Crystal  Symmetry  Method  Result
triclinic C10H23NOZn  P-1  r2SCAN+rVV10  d_NN(H–C) 1.09 angstrom; d_NN(C–O) 1.41 angstrom; d_NN(N–C) 1.47 angstrom; d_NN(Zn–C) 1.97 angstrom
rhombohedral ScHf3Zr3N8  R-3m  r²SCAN  V/N 12.2 Å^3/atom